Computed values

Sc2RuIn (space group P4/mmm) (at 1.5 GPa) was studied in MS-B86bl, where its electronic DOS in a window of about ±0.2 eV centered on the Fermi energy equals 0.340 states/eV per atom and its average Fermi velocity equals 5.729 10⁵ m/s.
CuRh3 (space group I4/mmm, tetragonal) was studied in HISS (remark: without LO-TO splitting), where its maximum zone-center phonon frequency (no LO-TO splitting) equals 256 1/cm.
Al2GeTe (space group I-42d) was studied in PET-MAD-S 1.6 (machine-learned potential) (remark: without LO-TO splitting), where its maximum zone-center phonon frequency (no LO-TO splitting) equals 393 1/cm.
Within SevenNet-0 (machine-learned potential), Y3AlN4 (space group R3m, rhombohedral) is found to have a volume per atom of 16.8 A^3/atom.
PtSiS (space group Pca21, orthorhombic) was studied in PBEsol, where its conduction-band effective mass equals 0.28 mₑ.
ZrAsP (space group P4/nmm) was studied in r2SCAN, where its calculated electronic band gap equals 0.00 eV.
Within PBEsol, Ba4H4At3Br (space group I4mm, tetragonal) is found to have an elastic-constant Debye temperature T_D of 165.7 K.
Na2InRhCl6 (space group R3, rhombohedral) (with the lattice vectors of Na2LiRhCl6) was studied in r2SCAN, where its calculated electronic band gap equals 1.78 eV.
Within evGW0@r2SCAN, CaClI (space group C2/m, monoclinic) (-3% uniaxial strain parallel to [001]) is found to have a calculated direct gap E_g,dir of 7.103 eV.
Ta7Pt (space group I4/mmm, tetragonal) was studied in HSE06, where its volume per atom equals 17.5 A^3/atom.
Within r2SCAN, VFe2Ni9 (space group Immm, orthorhombic) (remark: doubtful) is found to have a volume per atom of 10.9 A^3/atom.
Within HSE06, BaCoIn3 (space group Pm-3m, cubic) (with the lattice vectors of BaRuIn3) (remark: doubtful) is found to have a spin polarization ratio near the Fermi energy of 71.90 %.
MnSnS4 (space group P2/m, monoclinic) (+1.5% shear deformation between [010] and [001]) was studied in rVV10, where its electronic DOS in a window of about ±0.2 eV centered on the Fermi energy equals 0.174 states/eV per atom, its spin polarization ratio near the Fermi energy equals -17.13 %, its maximum site-projected spin moment equals 2.836 μ_B, its energy difference ΔE with respect to the unstrained lattice equals 0.661 meV atom⁻¹ and its shear stress τ equals 0.684 GPa.
Within r2SCANh, Al2BP3 (space group I-4m2, tetragonal) (+2.25% shear deformation between [001] and [110]) is found to have a calculated direct gap E_g,dir of 1.887 eV.
Ti2MoAlC2 (space group P3m1) was studied in WC (remark: doubtful: it includes the strain energy of another functional's geometry), where its E_f equals -0.65 eV/atom.
TaIr (space group Cmmm) (on the lattice of VIr) was studied in LDA, where its electronic DOS in a window of about ±0.2 eV centered on the Fermi energy equals 0.633 states/eV per atom and its average Fermi velocity equals 4.331 10⁵ m/s.